{"formula": "zinc-blende gallium monoarsenide", "sg": "F-43m", "case": "H_i-O_As, charge +2, Cs symmetry, local vibrational mode: the 5th highest of 5", "xc": "r²SCAN", "isotope shift of the harmonic wavenumber (¹⁸O in place of ¹⁶O at the defect's O) [cm-1]": -8.8}
{"formula": "monoclinic ZrO2", "sg": "P21/c", "case": "Si on Zr's site next to interstitial F, charge -1, C1 symmetry, local vibrational mode: the 3rd highest of 4", "xc": "r²SCAN", "remark": "its lab check passed, but had no case like this", "isotope shift of the harmonic wavenumber (³⁰Si in place of ²⁸Si at the defect's Si) [cm-1]": -7.4, "isotope shift of the harmonic wavenumber (¹⁸O in place of ¹⁶O at an O 1.60 Å from the defect's Si) [cm-1]": -23.5}
{"formula": "wurtzite gallium mononitride", "case": "N_i-B_Ga, charge 0, Cs symmetry, local vibrational mode: the 2nd highest of 10, shared by the defect's N and B", "xc": "r²SCAN", "isotope shift of the harmonic wavenumber (¹⁵N in place of ¹⁴N at the defect's N) [cm-1]": -5.3, "isotope shift of the harmonic wavenumber (¹⁰B in place of ¹¹B at the defect's B) [cm-1]": 27.5, "isotope shift of the harmonic wavenumber (¹⁵N in place of ¹⁴N at an N 1.36 Å from the defect's N) [cm-1]": -5.4}
{"formula": "4H-SiC", "sg": "P63mc", "case": "Ga on Si's site next to Si on C's site, 4H polytype, charge 0, Cs symmetry, local vibrational mode: the highest of 2, in a phonon gap", "xc": "r²SCAN", "remark": "its lab check passed, but had no case like this", "isotope shift of the harmonic wavenumber (³⁰Si in place of ²⁸Si at the defect's Si) [cm-1]": -10.0}